transition-state theory on ωB97M-V//r2SCAN+rVV10 run on a-Si3N4 with 4.3 NH2/nm² and 4.3 NH/nm², reaction N-H* + Al(iBu)3 → N-Al(iBu)2* + isobutane (Al(iBu)3 = triisobutylaluminium), 2.33 nm² cell, gas at 10 Pa (remark: r2SCAN+rVV10 missed its lab check on sticking probabilities; a lower path may exist; its edge-sharing tetrahedra may be unusually reactive; one patch of a glass that a learned potential made; the slab has a lower form) finished: Arrhenius parameter E_a for the rate constant from the adsorbed state at 250 °C = 1.23 eV, log k (base 10, k in s⁻¹) for the surface reaction from the adsorbed state at 250 °C = -1.1, log10 of the reverse rate constant in s⁻¹ at 250 °C = -9.4, base-10 logarithm of the reactive sticking coefficient, 250 °C = -2.0
transition-state theory on r2SCAN+rVV10 run on bare TiN(100) surface, reaction C2H5S* + H2 → C2H6S + H* at a full inhibitor layer of diethyl sulfide (bound by Et2S → C2H5S* + C2H5*; 2.2 per nm²), 1.78 nm² cell, gas at 10 Pa (remark: this method missed its lab check on layers' densities and losses) finished: Arrhenius parameter E_a for the rate constant from the adsorbed state at 250 °C = 0.50 eV, log10(A / s⁻¹) for the reaction from the adsorbed state at 250 °C = 12.0, log k (base 10, k in s⁻¹) for the surface reaction from the adsorbed state at 250 °C = 7.2, log10 of the reverse rate constant in s⁻¹ at 250 °C = 12.4, Arrhenius activation energy for product desorption into the gas phase at 250 °C = 1.12 eV, log10 of the pre-exponential factor for product desorption in s⁻¹ at 250 °C = 17.2
transition-state theory on r2SCAN+rVV10 run on bare Cu(111), reaction [C6H6N]* + Hf(MeCp)2Me2 → Me* + [C6H6N]Hf(MeCp)2Me (Hf(MeCp)2Me2 = dimethylbis(methylcyclopentadienyl)hafnium) at a full inhibitor layer of aniline (bound by aniline → C6H6N* + ½ H2; 5.4 per nm²), 1.48 nm² cell, gas at 10 Pa (remark: not checked against measurements; a surface atom is drawn up, over an unknown barrier; an inhibitor lifts off the surface, over an unknown barrier; an unconfirmed saddle; with estimated vibrations) finished: Arrhenius parameter E_a for the rate constant from the adsorbed state at 250 °C = 2.14 eV, log10(A / s⁻¹) for the reaction from the adsorbed state at 250 °C = 12.2, log k (base 10, k in s⁻¹) for the surface reaction from the adsorbed state at 250 °C = -8.4, log10 of the reverse rate constant in s⁻¹ at 250 °C = 7.6, base-10 logarithm of the reactive sticking coefficient, 250 °C = -23.2
transition-state theory on rev-vdW-DF2//r2SCAN+rVV10 run on bare W(110) slab, reaction [C3H5O]* + MoCl5 → Cl* + [C3H5O]MoCl4 at a full inhibitor layer of acetone (bound by acetone → C3H5O* + ½ H2; 4.7 per nm²), 1.48 nm² cell, gas at 10 Pa (remark: not checked against measurements; each molecule is taken to wait as the bound ion; from a constrained structure, not a true saddle; the adsorbed precursor is ionized, so this holds only at about one per cell; the top may be a constrained point on the way into the layer; with estimated vibrations) finished: Arrhenius parameter E_a for the rate constant from the adsorbed state at 400 °C = 1.39 eV, log k (base 10, k in s⁻¹) for the surface reaction from the adsorbed state at 400 °C = 1.7